Task: estimate the r2SCAN result for an O atom (bonded to 2 In and 2 Zn; 3.39 Å from the defect) at an O vacancy (charge +2; the missing O was bonded to 2 In and 2 Zn; nearest metals In at 2.4 Å, In at 2.5 Å, Zn at 2.6 Å, Zn at 2.6 Å and Zn at 3.4 Å) in In-Zn-O in the amorphous phase (In:Zn at. ratio 1:5) (remark: not checked against measurements; a learned potential made the glass; without the cell's charged background, about 0.2 eV higher per unit of positive charge; with the core hole its sign may differ).
Answer: initial-state O 1s binding-energy shift (relative to its element's mean in the defect-free film) 0.24 eV and initial-state O 1s binding-energy shift (relative to the same atom without the defect) 0.08 eV

Task: estimate the r2SCAN result for an O atom (bonded to 2 In and 1 Zn; to 2 In, 1 Ga and 1 Zn without the defect; 2.80 Å from the defect) at an O vacancy (charge +2; the missing O was bonded to 3 In and 1 Zn; nearest metals Zn at 2.4 Å, In at 2.4 Å, In at 2.5 Å, In at 2.7 Å and In at 2.9 Å) in amorphous phase of In-Ga-Zn-O with 1:3:6 cation stoichiometry (remark: not checked against measurements; a learned potential made the glass; includes a lasting rearrangement of the glass; without the cell's charged background, about 0.2 eV higher per unit of positive charge; with the core hole its sign may differ).
Answer: initial-state O 1s binding-energy shift (relative to its element's mean in the defect-free film) -0.25 eV and initial-state O 1s binding-energy shift (relative to the same atom without the defect) -0.20 eV

Task: estimate the r2SCAN result for an O atom (neighbours Ga at 1.88 Å (which has 5 O), Ga at 1.88 Å (4 O), In at 2.15 Å (6 O), Zn at 2.33 Å (5 O)) in amorphous phase of In-Ga-Zn-O with 2:3:1 cation stoichiometry (pristine structure from quench run 6) (remark: not checked against measurements; a learned potential made the glass).
Answer: initial-state O 1s binding-energy shift (relative to its element's mean in the defect-free film) 0.61 eV

Q: What does r2SCAN give for an O atom (neighbours Ga at 1.86 Å (which has 4 O), Zn at 1.93 Å (4 O), Zn at 1.95 Å (4 O)) in Ga-Zn-O in the amorphous phase (Ga:Zn at. ratio 1:2) (pristine structure from quench run 4) (remark: not checked against measurements; a learned potential made the glass)?
A: The initial-state O 1s binding-energy shift (relative to its element's mean in the defect-free film) is -0.13 eV.